Computed values

We ran r²SCAN+rVV10 on RbKEu2As2 in P4mm and found that its VB effective density of states at 300 K is 4.7e+21 cm⁻³, its separation of the two highest valence bands in the VBM spin channel is 0.00 eV and its E_VBM − E_VBM(opposite spin) is 1.28 eV.
We ran r²SCAN+U on cubic Li2NiGe3O8 in No. 212 and found that its VB effective density of states at 300 K is 2.3e+21 cm⁻³, its separation of the two highest valence bands in the VBM spin channel is 0.00 eV and its E_VBM − E_VBM(opposite spin) is 0.76 eV.
We ran r²SCAN+U on Ag5CoF8 in I-4 and found that its VB effective density of states at 300 K is 1.6e+20 cm⁻³, its separation of the two highest valence bands in the VBM spin channel is 0.13 eV and its E_VBM − E_VBM(opposite spin) is 0.05 eV.
We ran r²SCAN+U on monoclinic strontium yttrium iron oxide Sr3YFe2O8 in No. 8 and found that its VB effective density of states at 300 K is 1.1e+20 cm⁻³, its separation of the two highest valence bands in the VBM spin channel is 0.36 eV and its E_VBM − E_VBM(opposite spin) is 0.75 eV.
When Cs4Pu3O10 in Amm2 is calculated with DFT (r2SCAN), the VB effective density of states at 300 K is 2.1e+20 cm⁻³, the separation of the two highest valence bands in the VBM spin channel is 0.18 eV and the E_VBM − E_VBM(opposite spin) is 1.07 eV.
When trigonal barium manganese fluoride Ba2Mn2F11 in No. 145 is calculated with r²SCAN+U, the VB effective density of states at 300 K is 6.1e+20 cm⁻³, the separation of the two highest valence bands in the VBM spin channel is 0.00 eV and the E_VBM − E_VBM(opposite spin) is 0.67 eV.
When monoclinic cesium cerium uranium selenide Cs2CeU2Se6 in No. 12 is calculated with r²SCAN+rVV10, the VB effective density of states at 300 K is 3.7e+20 cm⁻³, the separation of the two highest valence bands in the VBM spin channel is 0.03 eV and the E_VBM − E_VBM(opposite spin) is 1.82 eV.
When triclinic magnesium zinc manganese oxide MgZn6Mn12O24 in No. 1 is calculated with r²SCAN+U, the VB effective density of states at 300 K is 1.6e+20 cm⁻³, the separation of the two highest valence bands in the VBM spin channel is 0.24 eV and the E_VBM − E_VBM(opposite spin) is 0.07 eV.